{"formula": "In4NP2Sb", "sg": "P3m1", "xc": "PET-OMat-S (machine-learned potential)", "remark": "without LO-TO splitting", "top optical phonon [cm-1]": 477}
{"formula": "SbInPAs", "sg": "R3m", "case": "at 4 GPa", "xc": "HSE06", "calculated band gap [eV]": 0.00}
{"formula": "Co3Ga", "sg": "I4/mmm", "xc": "LDA+SOC", "calculated band gap [eV]": 0.00}
{"formula": "MgIn2SiO6", "sg": "R-3", "xc": "PBEsol", "hole mass (harmonic mean over directions) [m_e]": 1.952, "shear modulus (Hill average) [GPa]": 92.80, "Young's modulus (Hill average) [GPa]": 231.6, "elastic constant C11 [GPa]": 324.5, "elastic constant C12 [GPa]": 120.7}
{"formula": "Cr4Al23", "sg": "P6_3/mmc", "xc": "SevenNet-0 (machine-learned potential)", "lowest optical phonon at the zone centre (negative if imaginary) [cm⁻¹]": 37.58}
{"formula": "CH3BCl5NSi", "sg": "P2_1/m", "xc": "r²SCAN+rVV10", "hole mass (harmonic mean over directions) [m_e]": 2.860}
{"formula": "Hf3TiS8", "case": "2D sheet", "xc": "GW (G₀W₀@PBE)", "calculated smallest direct gap [eV]": 2.385}
{"formula": "Zr3Co4Ge4", "sg": "Immm", "xc": "PBEsol", "density of states within about 0.4 eV of the Fermi level [states/eV per atom]": 0.741}